At the r2SCAN level, the Σ5 (310)[001] symmetric tilt coincidence-site-lattice boundary in CsCl-type RhAl with Sn occupying the Rh site (areal solute density 1/0.84 nm⁻²) (remark: not checked against measurements) shows a ΔE_seg for the lowest-energy segregation site, bulk RhAl substitutional reference (negative = attractive) of -2.96 eV.